Computed values

Q: What does B3LYP-D4/C-PCM with 12 explicit outer waters give for aqueous [Pd(OH)3(H2O)3]⁺ (octahedral, singlet)?
A: The mean bond length from Pd to hydroxide is 1.955 Å, the mean bond length from Pd to water is 2.069 Å, the mean number of hydrogen bonds donated to the outer waters is 7.7 and the mean number of hydrogen bonds accepted from the outer waters is 5.